DFT results

Q: What does r²SCAN+rVV10 give for AcIrGe(001) surface (P4/nmm)?
A: The γ_surf is 0.49 J/m2.

Q: What does GGA-PBE give for tetragonal Mo2B(112) surface?
A: The γ_surf is 3.09 J/m2.